At the r2SCAN+rVV10 level, Bi1 La6 Se4 [Cmcm, orthorhombic] shows a first-neighbor distance r(La–Se) of 2.95 Å and a first-neighbor distance r(La–Bi) of 3.26 Å.

At the r2SCAN meta-GGA level, Ga1 La1 Ni1 [P2$_{1}$/c, monoclinic] shows a reflectivity for light of wavelength 450 nm of 51 %, a reflectivity for light of wavelength 550 nm of 51 %, a reflectivity for light of wavelength 633 nm of 52 % and a reflectivity for light of wavelength 650 nm of 52 %.